First-principles data

Task: estimate the HSE06 on r2SCAN+rVV10 geometries result for Janus monolayer SnSiTe2 of SnS type with Si–Te in the top sublayer and Sn–Te in the bottom sublayer (fixed-lattice uniform reversal) (remark: not checked against measurements; not at this method's own saddle).
Answer: switching barrier 198.60 meV per 4-atom cell

Task: estimate the PBEsol result for Janus monolayer Si2STe of SnS type with Si–S in the top sublayer and Si–Te in the bottom sublayer (fixed-lattice uniform reversal) (remark: not checked against measurements; the gap closes away from the polar form, so it's sensitive to the k-mesh).
Answer: switching barrier 145.03 meV per 4-atom cell

Q: What does r2SCAN+rVV10 give for Janus monolayer PbSnTe2 of SnS type with Sn–Te in the top sublayer and Pb–Te in the bottom sublayer (fixed-lattice uniform reversal) (remark: not checked against measurements)?
A: The switching barrier is 3.17 meV per 4-atom cell.

Task: estimate the HSE06 on r2SCAN+rVV10 geometries result for Janus monolayer SnSiSe2 of SnS type with Si–Se in the top sublayer and Sn–Se in the bottom sublayer (fixed-lattice uniform reversal) (remark: not checked against measurements; not at this method's own saddle).
Answer: switching barrier 633.97 meV per 4-atom cell